Simulation summary

| Compound | Symmetry | Method | Result |
|---|---|---|---|
| AsS | C2/m | r2SCAN+rVV10 | 4s-projected electron count per As site in the occupied bands 1.8; arsenic 4s band centre (filled states only, valence band top at zero) -11.28 eV; 4p-projected electron count per As site in the occupied bands 2.9; 3p-projected electron count per S site in the occupied bands 4.4; sulfur 3p band centre (filled states only, valence band top at zero) -4.15 eV |
| Li3Ni3Sn2 | R3m | r2SCAN | reflectance (λ = 450 nm) 39 %; reflectance (λ = 550 nm) 46 %; reflectance (λ = 633 nm) 59 %; reflectance (λ = 650 nm) 60 % |
| Co<sub>2</sub>Pd<sub>2</sub>Pt<sub>3</sub> | C2/m | r2SCAN | stiffness coefficient c<sub>46</sub> -9.3 GPa |
| Zr<sub>2</sub>Co<sub>2</sub>Si | C2/c | r2SCAN | total magnetic moment per atom 0.0 μB per atom |
| C18H18ClFeN | P-1 | r2SCAN+rVV10 shifted to the HSE06 gap | refractive index at 589 nm for light polarized at 36° to a 1.70; refractive index at 589 nm at 36° to the c axis 1.91; real part of the refractive index at 589 nm with the electric field 14° off the b axis 2.00 |
| Ca<sub>2</sub>Ru<sub>2</sub>Ge<sub>2</sub>C | C2/m | r2SCAN | ħω_p (intraband, unscreened) 3.50 eV; lowest bare plasma energy over all polarisations 1.94 eV; position of the lowest plasmon resonance 13.19 eV; total solar absorptance of an opaque surface 52 %; fraction of daylight transmitted by a 10-nm-thick film 30 %; hyperbolic bandwidth 0.00 eV |
| CaPd2PtB | P4mm | r2SCAN | interband ε<sub>2</sub> at 3 eV 12; interband ε<sub>2</sub> at 5 eV 4.8 |
| Sr<sub>2</sub>VMoO<sub>6</sub> | I4/mmm | r2SCAN+U | enthalpy of formation -2.8 eV/atom |
| Rb3TlCe3S8 | R-3m | r2SCAN+rVV10 | Ce magnetic moment 0.65 Bohr magnetons |
| LaMg2In | F-43m | r2SCAN | volume-normalized absorption cross section of a small nanosphere in water (400–700 nm) 12 μm²/μm³; volume-normalized absorption cross section of a small nanosphere in water (700–1350 nm) 6.3 μm²/μm³ |
| Cu2NpIrO8 | Cmmm | HSE06 | calculated minimum direct energy gap 0.34 eV |
| ScPdCuGa | F-43m | r2SCAN | ε′(633 nm) -9.0; imaginary dielectric function ε<sub>2</sub>(633 nm) 11 |
| Rb2LiAlP2 | Ibam | r2SCAN+rVV10 | enthalpy of formation -0.8 eV/atom |
| TlCu<sub>2</sub>MnS<sub>4</sub> | I-42m | HSE06 | calculated E<sub>g</sub> 0.0 eV |
| C14 ZrFe<sub>2</sub> | - | r2SCAN | reflectance (λ = 450 nm) 53 %; reflectance (λ = 550 nm) 61 %; reflectance (λ = 633 nm) 60 %; reflectance (λ = 650 nm) 60 % |
| RbRh<sub>3</sub>S<sub>5</sub> | C2/m | HSE06 | calculated minimum direct energy gap 1.55 eV; calculated band gap with SOC 1.16 eV |
| Y<sub>2</sub>Ru<sub>3</sub>Si<sub>5</sub> | Ibam | r2SCAN | ħω_p (intraband, unscreened) 1.68 eV; lowest bare plasma energy over all polarisations 1.11 eV; position of the lowest plasmon resonance 18.78 eV; total solar absorptance of an opaque surface 52 %; fraction of daylight transmitted by a 10-nm-thick film 28 %; hyperbolic bandwidth 0.00 eV |
| C<sub>8</sub>H<sub>12</sub>O<sub>2</sub> | P2<sub>1</sub> | r2SCAN+rVV10 | hydrostatic pressure coefficient of the energy gap -35.2 meV/GPa; calculated ∂E<sub>g</sub>/∂(ln V) 0.42 eV; calculated a<sub>V</sub> (lowest direct gap) 0.43 eV; inverse volume compressibility 12.0 GPa |
| CuGa<sub>2</sub>Al<sub>6</sub> | Immm | r2SCAN | modulus of rigidity 26.0 GPa; elastic modulus 70.5 GPa; Poisson's ratio ν 0.36; density 3.82 g/cm3; inverse volume compressibility 81.5 GPa; elastic anisotropy (universal index) 0.13 |
| MgPd4Au3 | I4/mmm | r2SCAN | distance between the nearest magnesium and palladium atoms 2.78 Å; distance between the nearest palladium and gold atoms 2.78 Å |
| NiPt<sub>2</sub> | Cmcm | r2SCAN | ε′(633 nm) -20; imaginary dielectric function ε<sub>2</sub>(633 nm) 27 |
| BaHf<sub>3</sub>N<sub>4</sub> | P6<sub>3</sub>/mmc | r2SCAN | interband ε<sub>2</sub> at 0.5 eV 17; interband ε<sub>2</sub> at 0.75 eV 26; interband ε<sub>2</sub> at 1 eV 18; interband ε<sub>2</sub> at 1.25 eV 9.2; interband ε<sub>2</sub> at 1.5 eV 5.8; interband ε<sub>2</sub> at 2 eV 1.6 |
| MgInCr<sub>4</sub>Se<sub>8</sub> | F-43m | r2SCAN | bulk modulus 66 GPa |
| Sc<sub>3</sub>Ru<sub>2</sub>Ga | P4/mmm | r2SCAN | enthalpy of formation -0.7 eV/atom |